Calculated properties

zinc-blende BAs, diffusion of B-site Si via B vacancies, q = -2 / HSE (remark: this method missed its lab check) / migration energy for three-dimensional diffusion: 3.80 eV
zinc-blende AlAs (space group F4̄3m), migration of the Sb interstitial, q = +1 / HSE / migration barrier in all three dimensions: 1.00 eV
SiC, Ni migration by the interstitial mechanism, 4H, charge 0 / CCSD(T) embedded in RPA+ (remark: The region's orbitals weren't clearly set apart from the rest in both structures, so the two regions may not be alike; this method missed its lab check) / E_mig (within the (0 0 1) plane): 2.10 eV
zinc-blende CdTe (space group F4̄3m), migration of the Ni interstitial, q = 0 / HSE (remark: The lowest form's or the saddle's largest moves, in the smaller cell and then in HSE06, add up to over 0.8 Å, so HSE06's value is less sure) / migration barrier in all three dimensions: 0.28 eV
zinc-blende ZnTe (space group F4̄3m), diffusion of Zn-site Si via Zn vacancies, q = 0 / HSE / migration barrier in all three dimensions: 2.07 eV / highest solute-jump saddle-point energy Esp: 2.07 eV
β-Si₃N₄, migration of the Au interstitial, q = +1 / CCSD(T) embedded in RPA+ (remark: this method missed its lab check) / migration energy Em parallel to [0 0 1]: 0.23 eV
zinc-blende GaP, migration of the C interstitial, q = +2 / r²SCAN / migration energy for three-dimensional diffusion: 1.21 eV
corundum Al₂O₃, O vacancy diffusion, q = +2 / CCSD(T) embedded in RPA+ (remark: not checked against measurements) / hopping barrier ΔE_mig (single hop, 3rd shortest distance, d = 2.73 Å): 1.93 eV
ZrO2 (space group P21/c), In migration by the vacancy mechanism, monoclinic, on Zr's site, paired with a vacancy of Zr, charge -5 / r²SCAN (remark: The guest and the vacancy have formal charges of one sign, so they may repel, and be kept together only by the definition) / E_mig along [0 0 1]: 2.04 eV / highest solute-jump saddle-point energy Esp: 1.74 eV / upper limit of the migration energy within the (1 0 0) plane: 2.73 eV / upper bound on the 3D migration barrier: 3.54 eV
rhombohedral BiBaO₃, Ba vacancy diffusion, ion charge: 2, path: the easiest / HSE06 on a learned potential's paths / migration energy ΔEm: 1.97 eV
zinc-blende InP, migration of the Ar interstitial, q = 0 / r²SCAN / migration energy for three-dimensional diffusion: 1.03 eV
LiTaO3 (space group R3c), Br migration by the interstitial mechanism, rhombohedral, charge +1 / r²SCAN / E_mig along [1 2 1̄]: 1.25 eV / upper bound on the 3D migration barrier: 1.34 eV
MgO (space group Fm-3m), Cl migration by the interstitial mechanism, rock-salt, charge +1 / HSE / migration barrier in all three dimensions: 2.22 eV
cubic perovskite RbHgF3 (space group Pm-3m), F migration by the interstitial mechanism, charge: -1, path: the easiest / HSE06 on a learned potential's paths / migration energy ΔEm: 0.08 eV
bixbyite In₂O₃, O vacancy diffusion, q = +2 / r²SCAN (remark: not checked against measurements) / E_mig for a single NN jump of 2.81 Å: 0.88 eV
fcc Ag (space group Fm3̄m), diffusion of Ag-site Ta via Ag vacancies / r²SCAN (remark: The lowest form has the vacancy as far from the guest as the definition allows, so they may repel, and be kept together only by the definition) / migration barrier in all three dimensions: 1.10 eV / highest solute-jump saddle-point energy Esp: 1.10 eV / activation energy for diffusion (Ea): 1.95 eV / formation energy of a vacancy: 0.86 eV / impurity-vacancy binding energy (positive for attraction): 0.01 eV
hexagonal La₂O₃, migration of the Cl interstitial, q = -1 / RPA+ on HSE06's orbitals (remark: In r2SCAN a form with the displaced host atom further from the guest, or the host further rearranged, lies up to 0.4 eV below the lowest compact form; this method missed its lab check) / E_mig (within the (0 0 1) plane): 1.11 eV
wurtzite AlN, diffusion of Al-site Ge via Al vacancies, q = -2 / RPA+ on r2SCAN's orbitals (remark: this method missed its lab check) / E_mig (within the (0 0 1) plane): 2.40 eV
zinc-blende BN, migration of the Ge interstitial, q = 0 / RPA+ on HSE06's orbitals (remark: this method missed its lab check) / migration energy for three-dimensional diffusion: 6.16 eV
hexagonal GaInO₃, O vacancy diffusion, ion charge: -2, path: the easiest / r2SCAN on a learned potential's paths / migration energy ΔEm: 1.35 eV
β-Ga₂O₃, migration of the Fe interstitial, q = +3, unpaired electrons: 5 / RPA+ on HSE06's orbitals (remark: this method missed its lab check) / migration energy Em parallel to [0 1 0]: 0.67 eV
ZnS, V migration by the interstitial mechanism, zinc-blende, charge +2, unpaired electrons: 3 / RPA+ on HSE06's orbitals (remark: By the program's test, r2SCAN's top is a crossing of two electronic states, and not a smooth saddle; this method missed its lab check) / migration energy for three-dimensional diffusion: 1.66 eV
alpha-SnS (space group Pnma), S migration by the vacancy mechanism, charge: -2, path: the easiest / HSE06 on a learned potential's paths / migration energy ΔEm: 0.64 eV
rock-salt CaS, Ca vacancy diffusion, q = -2 / r²SCAN (remark: not checked against measurements) / E_mig for a single NN jump of 4.03 Å: 1.90 eV